Calculations on Cd2Mg2O5Zn [Cm] with MACE-MPA-0 (machine-learned potential) yield a bulk modulus of 100 GPa. With MACE-MPA-0+D3(BJ) (machine-learned potential), we obtain for Sb4SeTe5 [P2/m] a bulk modulus of 36 GPa. Calculations on Al4O10TiZr [Amm2] with DFT-PBEsol yield a bulk modulus of 181 GPa. Experimentally, AlAs (F-43m) has a bulk modulus of 77 GPa (zincblende). With DFT (LDA), we obtain for zinc-blende AlAs [F-43m] a bulk modulus of 74 GPa. Calculations on Ca3Ag3AsP2 [P-62m] with PET-MAD-S 1.6 (machine-learned potential) yield a bulk modulus of 69 GPa. Calculations on Al2AsSb [P-4m2] with DFT-PBEsol yield a bulk modulus of 62 GPa. Calculations on Ge3Si5 [Amm2] with GFN1-xTB (tight binding) yield a bulk modulus of 79 GPa. Calculations on Mo2Si6W [C222] with PET-OMat-S+D3(BJ) (machine-learned potential) yield a bulk modulus of 223 GPa. With SevenNet-l3i5 (machine-learned potential), we obtain for MgPb4S6Sn [P2/m] a bulk modulus of 55 GPa. With MACE-MPA-0 (machine-learned potential), we obtain for GdCoNi4 [Cmmm] a bulk modulus of 149 GPa. Calculations on Hf2Ta3 [C2/m] with PET-OMAD-S (machine-learned potential) yield a bulk modulus of 130 GPa. When MgO (Fm-3m) is measured, the bulk modulus is 160 GPa (periclase, isothermal). With CHGNet 0.3.0 (machine-learned potential), we obtain for MgO [Fm-3m] a bulk modulus of 127 GPa. With DFT-PBEsol, we obtain for SnSiGe2O8 [P-1] a bulk modulus of 233 GPa. With MACE-MPA-0 (machine-learned potential), we obtain for In5N2P3 [R3m] a bulk modulus of 77 GPa. With MACE-MPA-0+D3(BJ) (machine-learned potential), we obtain for sinoite (N2OSi2) a bulk modulus of 100 GPa. Calculations on MoB4 [Immm] with PET-OMat-S (machine-learned potential) yield a bulk modulus of 248 GPa. With PET-OMat-S (machine-learned potential), we obtain for L12 FeNi3 [Pm-3m] a bulk modulus of 161 GPa. With DFT (LDA), we obtain for Cd2SSe [P-4m2] a bulk modulus of 65 GPa. With PET-OMAD-S (machine-learned potential), we obtain for Li3Mg [Fm-3m] a bulk modulus of 19 GPa. In experiments on AlSb (F-43m), the bulk modulus is 58 GPa (zincblende). Calculations on zinc-blende AlSb with DFT-PBE yield a bulk modulus of 50 GPa. With PET-OMAD-S (machine-learned potential), we obtain for N6TaV5 [P-62m] a bulk modulus of 313 GPa. With PET-OMat-S+D3(BJ) (machine-learned potential), we obtain for BiSbTe3 [P2/m] a bulk modulus of 36 GPa. With DFT-r2SCAN, we obtain for O4SiSn [Cmmm] a bulk modulus of 259 GPa. Calculations on In3GaPSb3 [Amm2] with MACE-MPA-0 (machine-learned potential) yield a bulk modulus of 44 GPa.